Calculations on a neutral O vacancy (site 1 of 3) in SnAl2O4 [Ama2] (42-atom cell, from the pure elements) with DFT (LDA) (remark: doubtful: it includes the strain energy of another functional's geometry) yield a formation enthalpy of 6.17 eV.